First-principles data

[PBE0-D3(BJ)//ωB97X-D3(BJ)] the gas-phase dissociative electron attachment e⁻ + ZrCl3(SMe) → ZrCl2(SMe)⁻ (rearranged) + Cl (remark: not checked against measurements; a ground state's spin is unsure): thermodynamic threshold (T = 0 K) = 3.60 eV
[CCSD(T)//ωB97X-D3(BJ)] e + AuCl(NH3) → NH3 + AuCl+ + 2e (dissociative ionization, gas phase) (remark: not checked against measurements): thermodynamic threshold (T = 0 K) = 12.39 eV
[B2GP-PLYP-D3(BJ)//ωB97X-D3(BJ)] gas-phase dissociative ionization e⁻ + Mo(NtBu)2Me → Mo(NtBu)2⁺ + CH3 + 2 e⁻ (remark: not checked against measurements; spin-contaminated): thermodynamic threshold (T = 0 K) = 9.51 eV
[B2GP-PLYP-D3(BJ)//ωB97X-D3(BJ)] gas-phase dissociative ionization e⁻ + InMe2(NiPr2) → InMe2⁺ + NiPr2 + 2 e⁻ (remark: not checked against measurements): thermodynamic threshold (T = 0 K) = 8.51 eV